Within r2SCAN+rVV10, SrGa₅Sb₃ (space group P4̄3m, #215) is found to have a cell volume per atom of 28.4 A^3/atom. BiNb₂O₇ (space group P1, #1) was studied in r2SCAN+rVV10, where its enthalpy of formation equals -2.31 eV per atom. RbLuZnWO₆ (space group P2₁, #4) was studied in r2SCANh, where its calculated smallest direct band-gap energy Eg,dir equals 4.71 eV, its calculated energy gap including spin-orbit interaction equals 4.53 eV, its density equals 7.31 g/cc and its E_compound − E_competing phases equals 62 meV atom⁻¹. Within r2SCAN+rVV10, TaCO4 (space group Immm) is found to have a magnetic moment per atom of 0.00 μB/atom.